At the r2SCAN level, oxygen vacancy with 2 incorporated fluorine atoms near the interface of amorphous ZrO2 on amorphous Al2O3 (0.1 Å into the amorphous Al2O3 from interface 1) (remark: one site in one model; shallow levels aren't counted; includes a wider rearrangement of the stack) shows a stable charge with the Fermi level at the VBM of amorphous ZrO2 of 3 e.